α-cristobalite SiO2(101) with 4.9 single silanols per nm², surface O atom (bonded to H and Si, and to B of the adsorbate; donating an H bond to O; 0.1 Å below the adsorbate-free surface's top heavy atom) beside intact adsorbed BBr3, coverage 0.61 per nm²
functional: HSE06 ΔSCF on r2SCAN+rVV10 geometries
remark: its lab check passed, but had no case like this
core-level O 1s binding energy (from the vacuum level of the adsorbate-free surface, calibrated to one measured line): 540.17 eV
core-level O 1s binding-energy shift (relative to the substrate's own line): 2.22 eV

CrO₂Cl₂ adsorbed on the hydroxylated (0001) surface of α-Al₂O₃, with 15.3 bridging OH groups per nm², intact molecule, surface coverage 0.73 nm^-2
functional: RPBE-D3//r2SCAN+rVV10
remark: not checked against measurements; the gap nearly closes, so it's sensitive to the cell and method
adsorption energy (negative if bound): -0.62 eV